First-principles data

Compound, Space group, Functional, Phonon energy below which half of the resistivity at 77 K lies [meV]
YCu2, Imma, r2SCAN, 10
Ti3Ni20B6, Fm-3m, r2SCAN, 20
Sc3GeS2, Immm, r2SCAN, 21
NiAs-type PtBi, -, r2SCAN, 7.4
RuRh2Ga3, P4/mmm, r2SCAN, 13
NbPd8, I4/mmm, r2SCAN, 14
LaRhBN, P4/nmm, r2SCAN, 14
PaPt3, P63/mmc, r2SCAN, 9.0
L12 TiAl3, -, r2SCAN, 24
CaPt3P, P4/nmm, r2SCAN, 7.4
CuGeAsTe, R3m, PBEsol with spin–orbit coupling, 8.4
antiperovskite Lu3InN, -, r2SCAN, 12